First-principles data

UCdO4 (space group R-3m), +3% biaxial strain in the (0001) plane; MACE-MPA-0+D3(BJ) (machine-learned potential); strain energy: 13.11 meV atom⁻¹; average of the two in-plane principal stresses (tension taken as positive): 5.293 GPa